Calculated properties

[DFT (r2SCAN)] Si(100)-2×1 fully covered by F-Si-Si-F dimers, one impact of a neutral 25 eV H atom, incident along the normal, on a line that passes 1.31 Å from Si 2.5 Å below the top and 0.63 Å from Si 3.9 Å below the top, slab at 0 K, at the moment of the greatest force on the projectile (remark: not checked against measurements; one trajectory, not a mean): E_pot relative to the resting slab plus the isolated projectile = 18.48 eV
[r²SCAN+rVV10 on r²SCAN geometries] bare Pt(111), one impact of a neutral 4 eV Xe atom, incident at 45° from the normal, on a line that passes 1.59 Å from Pt at the top and 1.69 Å from Pt at the top, slab at 0 K, at the moment of the greatest force on the projectile (remark: not checked against measurements; one trajectory, not a mean): E_pot relative to the resting slab plus the isolated projectile = 1.23 eV